At the LC-ωPBE-D3(BJ)/SMD//B3LYP-D4 with no outer waters level, the aqueous equilibrium [Sc(H2O)7]³⁺ + C6H4O2²⁻ ⇌ [Sc(C6H4O2)(H2O)4]⁺ + 3 H2O (ligand, in any protonation state: catecholate) (remark: the same calculation in ωB97M-V/SMD missed its lab check; the method's mean absolute error on like measurements is 10.4 log units) shows a base-10 logarithm of the binding constant K at 25 °C of 40.6.